Calculated properties

| Crystal | Symmetry | System | Method | Volume [Å³/atom] |
|---|---|---|---|---|
| CdHg5S2Se4 | No. 1 | -1% biaxial strain in the (001) plane | r²SCAN | 28 |
| Bi12SnO20 | No. 197 | -2.4% uniaxial strain along [111] | GGA-PBEsol | 16 |